Calculated properties

crystal & system & method & r(Mo–C) of the scissile bond [Å] & Mayer bond order for the molybdenum–carbon bond that undergoes cleavage in the reaction & r(Al–C) of the scissile bond [Å] & Mayer bond order for the aluminum–carbon bond that undergoes cleavage in the reaction & separation of the molybdenum and carbon atoms between which the reaction forms a bond [Å] & Mo-C Mayer bond order (bond formed by the reaction) \\
\hline
reactant complex of the gas-phase ligand exchange Mo(CH2CHCH2)Cp(CO)2 + Al(C2H5)3 → Mo(C2H5)Cp(CO)2 + Al(CH2CHCH2)(C2H5)2 & singlet state & ωB97X-D3(BJ) & 2.18 & 1.86 & 1.97 & 1.02 & 5.26 & 0.00 \\